{"formula": "hydroxylated monoclinic ZrO2(-111), with 4.5 bridging OH per nm²", "case": "trimethoxy(propyl)silane adsorbed, 1.33 nm² cell", "xc": "r2SCAN+rVV10", "remark": "includes a rearrangement of the surface", "shortest distance from the molecule's O to the surface's Zr [Å]": 2.20, "shortest distance from the molecule's Si to the surface's O [Å]": 1.84, "shortest distance from the molecule's O to the surface's H [Å]": 1.50, "max. Δd/d0 of the molecule's Si-O bonds on adsorption [%]": 11, "net molecular charge in the adsorbed state (Bader partitioning) [e]": 0.14}